Computed values

Q: What does HSE06+D3(BJ) give for oxygen on the nitrogen site (O<sub>N</sub>) (site 2 of 2) in β-Si<sub>3</sub>N<sub>4</sub> (4.17% O substitution)?
A: The theoretical largest energy gap near the Fermi level is 5.640 eV and the theoretical occupied-unoccupied gap is 0.000 eV.
Measurements on undoped Si3N4 (amorphous) find a band gap of 5.0 eV (approximate value).